Calculations on a surface Rh atom (bonded to 9 Rh, and to 2 C of the adsorbate; 0.2 Å above the adsorbate-free surface's top heavy atom; one of 2 alike) beside intact adsorbed MgCp2 on bare Rh(111) (coverage 1.01 per nm²) with r2SCAN ΔSCF on r2SCAN+rVV10 geometries (remark: its lab check passed, but had no case like this; partly dissociated, with a bond stretched by over 18%; at best metastable, as a reacted form is lower) yield a core-level Rh 3d5/2 binding energy (from the Fermi level, calibrated to one measured line) of 306.97 eV, a core-level Rh 3d5/2 binding-energy shift (relative to the substrate's own line) of -0.25 eV, an initial-state part of the Rh 3d5/2 shift (relative to the substrate's own line) of -0.39 eV and a final-state (screening) part of the Rh 3d5/2 shift (relative to the substrate's own line) of 0.14 eV.